Computed values

1. amorphous Al2O3 with 7.2 F per nm², surface Al atom (bonded to F and 3 O, and to C of the adsorbate; 1.4 Å below the adsorbate-free surface's top heavy atom) beside intact adsorbed GaEt3, coverage 0.90 per nm²: r²SCAN+rVV10 (remark: one small patch, and a learned potential made the glass; the surface is metastable, as it has a lower form; a bond of the surface opens) Al-F bond distance 1.80 Å, shortest Al-O bond distance 1.89 Å, maximum bond distance r_max(Al–O) 1.94 Å, substrate–adsorbate bond distance d(Al–C) 2.07 Å